First-principles data

[r²SCAN] cubic Ni4AuIn intermetallic (space group F-43m, No. 216): bare intraband plasma frequency ħω_p = 5.23 eV, −ε1/ε2 at 633 nm = 0.59, percentage of solar radiation absorbed by an opaque slab = 33 %, T_lum (film thickness 10 nm) = 29 %, mean imaginary part of the interband dielectric function from 800 to 2500 nm = 37